DFT results

| crystal | symmetry | system | theory | mean distance from Mg to 4 N neighbours (for the defect's Mg) [Å] |
|---|---|---|---|---|
| β-silicon nitride | - | magnesium–germanium defect pair (Mg_{Si}–Ge_{Si}), q = -1, point group Cs | PBEsol at r2SCAN's lattice | 1.933 |
| wurtzite GaN | P63mc | Mg on Ga's site, charge -1, C3v symmetry | PBEsol at r2SCAN's lattice | 2.039 |